formula  space group  case  method  remark  result
detachment of C6H6 from surface-bound Ru(C6H6), with both C6H6 and Ru staying adsorbed, on Ru(0001)  -  -  harmonic transition-state theory on rev-vdW-DF2  this method missed its lab check on barriers; DFT didn't follow the whole path  log10 k_fwd (s⁻¹) at 200 °C 5.4; log10 k_fwd (s⁻¹) at 300 °C 6.4; log10 k_fwd (s⁻¹) at 400 °C 7.1; log10 of the reverse reaction rate per site in s⁻¹ at unit coverages and 300 °C 2.8
the gas-phase reaction GaBr3(NH2Me) → GaBr3 + MeNH2  -  -  a collision-limit estimate on ωB97M(2)//PBE0-D3(BJ)  not checked against measurements  upper-limit estimate of log10(k∞ / s⁻¹) at T = 200 °C 2.4; upper-limit estimate of log10(k∞ / s⁻¹) at T = 300 °C 5.2; upper-limit estimate of log10(k∞ / s⁻¹) at T = 400 °C 7.1
the gas-phase reaction SiH3(NEt2) + HF → SiH3F + HNEt2  -  -  transition-state theory on PBE0-D3(BJ)  not checked against measurements; the barrier from the reactants' complex may be much higher  log10 of the rate per molecule in s⁻¹ at a co-reactant partial pressure of 100 Pa and 200 °C 1.5; log10 of the rate per molecule in s⁻¹ at a co-reactant partial pressure of 100 Pa and 300 °C 1.6; log10 of the rate per molecule in s⁻¹ at a co-reactant partial pressure of 100 Pa and 400 °C 1.7
a shorted capacitor of polar (Pca21) Hf0.5Zr0.5O2 (001) between Ir(001) electrodes  -  8 cation planes thick, ordered alloy, fcc Ir strained to fit the film, abrupt single-domain model, polarization counted from cubic fluorite, planes counted from the interface that the polarization points away from  r2SCAN+rVV10  not checked against measurements; the electrode is strained by up to 7.4%; an electrode reconstructed  DOS at the Fermi level in cation layer 7 0.0041 per eV per cation; DOS at the Fermi level in cation layer 8 0.068 per eV per cation
amorphous InGaZnO4  -  O atom (bonded to 1 In, 1 Ga and 2 Zn; 2.88 Å from the defect) at an O vacancy holding one H (charge +1; as H on metal; the missing O was bonded to 1 In, 2 Ga and 1 Zn; nearest metals Ga at 1.9 Å, Zn at 2.1 Å, In at 2.3 Å, Ga at 2.5 Å and Ga at 2.9 Å)  HSE06 on r2SCAN geometries  such values missed their lab check; a learned potential made the glass  ¹⁷O quadrupole coupling C_Q (eQV_zz/h) 2.85 MHz
perovskite SrTiO3 with 1 Zn for Ti and 1 O vacancy in 8 formula units  -  lowest arrangement found, stress-free, space group P1  HSE06 on r2SCAN+rVV10 geometries  not checked against measurements; its symmetry isn't settled  calculated band gap Eg 2.94 eV
monoclinic HfO2  P21/c, #14  Ni-on-Hf substitution (NiHf), total magnetization (μB): 2 for q = -2, 1 for q = -3  DFT (r2SCAN)  this method missed its lab check  triple acceptor level (2-/3-) above Ev 4.48 eV; triple acceptor level (2-/3-) below Ec 0.11 eV
gas-phase reaction Zr(NMe2)3(NiPr2) → Zr(NMe2)3 + NiPr2  -  -  a collision-limit estimate on ωB97M-V//PBE0-D3(BJ)  not checked against measurements  upper-limit estimate of log10(k∞ / s⁻¹) at T = 200 °C -20.9; upper-limit estimate of log10(k∞ / s⁻¹) at T = 300 °C -13.7; upper-limit estimate of log10(k∞ / s⁻¹) at T = 400 °C -8.7
antipolar orthorhombic (Pbca) ZrO2 with Y on 6.25% of the cation sites and compensating vacancies on 1.56% of the O sites  -  clamped to the polar phase's (111) plane at +1% biaxial strain, in its own lowest orientation, one quasi-random Zr30Y2O63 cell  DFT (PBEsol)  not checked against measurements  shortest axis of the pseudocubic unit cell 5.066 Å; bpc (apc ≤ bpc ≤ cpc) 5.120 Å; pseudocubic long-axis length 5.275 Å
α-cristobalite SiO2(101) with single silanols (one OH per surface Si) at 4.9 per nm²  -  reaction O-TaCl4* + BH3 → O-TaHCl3* + BH2Cl (ligand swap with a co-reactant; following O-H* + TaCl5 → O-TaCl4* + HCl; the grafted Ta is bonded to one O and one OH of the surface), 1.63 nm² supercell  rev-vdW-DF2//r2SCAN+rVV10  not checked against measurements  ΔE_ads before reaction (negative if bound) -0.84 eV; reaction energy with both reactants and products at infinite separation 0.48 eV; energy of the separated products relative to the separated reactants, at the best site found 0.29 eV; E_rxn with the gaseous product still adsorbed, relative to the separated reactants -0.12 eV; desorption energy of the gaseous product 0.60 eV
gaseous NH2I  -  name: iodoamine  PBE0-D3(BJ)//ωB97X-D3(BJ)  not checked against measurements  adiabatic ionisation energy 8.83 eV; EA_vert 0.15 eV; EA_ad (anion is a loosely bound fragment complex) 1.53 eV; VDE of the anion (dissociated into weakly bound fragments) 3.33 eV
wurtzite Al0.75Sc0.25N co-doped with Zn (8.33% of cation sites) and Ti (8.33% of cation sites)  -  zero pressure, one Al28Sc12Ti4Zn4N48 SQS  r2SCAN+rVV10  this method missed its lab check  thickness coupling coefficient kt² 17.5 %
Ge dangling bond backed by two Si and one Ge near the interface of SiO2 on relaxed Si0.5Ge0.5(001)  -  0.9 Å into the Si0.5Ge0.5 from interface 1, total charge +1, reaction: Ge-H + H in a bond of the channel → bare Ge + H2  DFT (r2SCAN)  one path at one site in one model; the same calculation in HSE06 missed its lab check  forward barrier height 0.95 eV; reverse barrier 0.22 eV; ΔE = E_final − E_initial 0.73 eV
F⁻-assisted reaction Si(OH)F2-OSiH3 + H2O (aq, Si-O cleavage, SiO2 cluster model)  -  1 M etchant, 3 more waters treated explicitly, associative channel  PBE0-D3(BJ)/SMD//B3LYP-D4  this method missed its lab check  G(reactant complex) − G(separated reactants) at 25 °C 7.2 kJ/mol; ΔG‡(TS1) vs. separated reactants (Si–O formation + H transfer, 25 °C) 41.4 kJ/mol; Gibbs free energy of the intermediate (adduct) relative to the separated reactants at 25 °C 6.4 kJ/mol; Gibbs energy of the Si–O cleavage/H-transfer transition state TS2 at 25 °C relative to the reactants at infinite separation 34.3 kJ/mol; product-complex free energy at 25 °C, referenced to the free reactants -1.2 kJ/mol
Si(OEt)4 adsorbed on bare Pt(111)  -  coverage 0.94 per nm², intact  r2SCAN+rVV10  -  deformation energy of the surface 0.02 eV; ΔE_def of the adsorbate 0.18 eV; ΔE_int of the deformed adsorbate and slab -1.75 eV; nonlocal dispersion component of E_ads -1.02 eV
clean (100)-oriented TiN surface  -  bis(ethylbenzene)molybdenum adsorbed on a full inhibitor layer of acetylacetone (enol) (bound by Hacac → C5H7O2* + ½ H2; 3.4 per nm²), less one molecule per cell,, surface cell area 1.78 nm²  rev-vdW-DF2//r2SCAN+rVV10  not checked against measurements; its electronic state is in doubt  energy of molecular adsorption, with negative values meaning bound -0.62 eV
interstitial F at the (111) twin boundary in MnP-type NiSi  -  one solute atom per 1.14 nm²  DFT (r2SCAN)  not checked against measurements; the cut leaves faces that lie above the crystal's plain ones  Rice-Wang ΔW_sep per solute, most favorable free-surface site on either side of the fracture (< 0 embrittling) -3.70 eV; W_sep(segregated) − W_sep(clean), solute at the lowest-energy site on either fracture surface -0.52 J/m2; fracture-surface segregation energy, lowest over the sites of both surfaces, relative to interstitial solute in bulk NiSi (negative = attractive) -5.26 eV
RuBr2(CO)2⁺ + CO + 2e⁻ channel in electron ionization of gas-phase RuBr2(CO)3  -  -  r2SCAN-D4//ωB97X-D3(BJ)  not checked against measurements; a ground state's spin is unsure  thermochemical threshold at 0 K 10.38 eV
ytterbium-doped wurtzite GaN (4.17% of cation sites)  -  σ = 0, Ga46Yb2N48 SQS (one configuration), lowest path found for P reversal of 48 f.u., no constraint on the path  DFT (LDA)  not checked against measurements  ferroelectric switching energy barrier 114.7 meV per formula unit
GaN  -  vanadium-on-Ga substitution  hybrid DFT (HSE06)  -  d_min(V–N), q = +2 1.81 Å; magnitude of the V displacement from its lattice site for defect charge +2 0.02 Å; d_min(V–N), q = +1 1.88 Å; magnitude of the V displacement from its lattice site for defect charge +1 0.04 Å; d_min(V–N), q = 0 1.96 Å; magnitude of the V displacement from its lattice site for defect charge 0 0.04 Å
vacuum-separated ZrO2 (100) slab containing 8 cation planes and constructed from the tetragonal structure (space group P42/nmc)  -  indexed with a = 3.6 Å, b = 3.6 Å, c = 5.2 Å, clean slab biaxially strained by -3%  r2SCAN+rVV10  not checked against measurements  xx component of the bulk stress tensor at equal strain (x along the 5.05 Å in-plane cell vector, positive for tension) -11.88 GPa; bulk stress σyy at the same strain (y in-plane and perpendicular to the 5.05 Å cell edge, tension positive) -9.27 GPa; magnitude of the in-plane shear stress along the 5.05 Å cell edge in the bulk crystal at the same strain 0.05 GPa
alpha-Al2O3  -  defect pair of a H interstitial defect and a Si-on-Al substitution (H_i–Si_Al), C1-symmetric defect with net charge 0  DFT (r2SCAN)  the structure may be metastable in r2SCAN  Si-H bond distance at the defect site 1.388 Å; total magnetic moment (spin contribution) 0 Bohr magnetons
the reaction CHCCHCHCHO* + O* → CHCCHCHCO* + OH* on Mo(110)  -  -  r2SCAN+rVV10//rev-vdW-DF2  not checked against measurements  reaction energy with each species adsorbed separately 0.49 eV
the reactant complex of the gas-phase oxidative addition RhCl(CO) + Si2H6 → Rh(SiH3)2Cl(CO)  -  triplet  PW6B95-D3(BJ)//ωB97X-D3(BJ)  not checked against measurements  H − H(separated reactants) at 298 K -65.7 kJ/mol